formula; symmetry; system; theory; result
1T-NbS₂; P3̄m1; -; r2SCAN+D3(BJ); DOS near E_F (about ±0.4 eV) 0.518 states/eV per atom
Ba₆Pt₂PdAu; R3; Mn_Pt (site 1 of 2), 1 in 6; r2SCAN+rVV10; "DOS near E_F (about ±0.4 eV) 0.647 states/eV per atom; spin polarisation near the Fermi level -3.64 %; M_tot per cell 3.937 μ_B; highest spin magnetic moment among all atomic sites 4.375 μ_B"
YZr2Pt9; P4/mmm; neutral Pt vacancy (site 3 of 4), 24-atom cell; vdW-DF3-opt1; DOS near E_F (about ±0.4 eV) 0.372 states/eV per atom
Sc₄BiSb₂; I4̄2d; Cd_Sb, 1 in 8; r2SCAN; DOS near E_F (about ±0.4 eV) 0.935 states/eV per atom
Si₄GeSn₃; P3m1; In_Sn (site 1 of 3), 8.33% In; r2SCAN; DOS near E_F (about ±0.4 eV) 0.117 states/eV per atom
Ta₄CN; C2/m; neutral Hᵢ, 36-atom cell; r2SCAN; DOS near E_F (about ±0.4 eV) 0.361 states/eV per atom
Zr3V2Ge3; P63/mcm; -; LDA; DOS near E_F (about ±0.4 eV) 0.680 states/eV per atom
PtCoCu₂Al₄; I4/mmm; -; MS-PBEl; DOS near E_F (about ±0.4 eV) 0.386 states/eV per atom